{"compound": "cubic AuMgNi₄", "space_group": "F-43m, #216", "method": "r2SCAN", "interband contribution to ε_2 at 3 eV": 13, "interband contribution to ε_2 at 5 eV": 3.9}
{"compound": "tetragonal La₅PS₄", "space_group": "I4/mmm, #139", "method": "r2SCAN+rVV10", "plasma energy [eV]": 4.84, "rms band velocity at the Fermi level [×10⁵ m/s]": 7.08, "interconnect figure of merit ρλ [×10⁻¹⁶ Ω m²]": 15.4, "smallest principal plasma frequency [eV]": 4.41, "largest principal value of ω_p [eV]": 5.04, "product of bulk resistivity and mean free path (ρ_0λ) along the optimal axis [×10⁻¹⁶ Ω m²]": 14.1}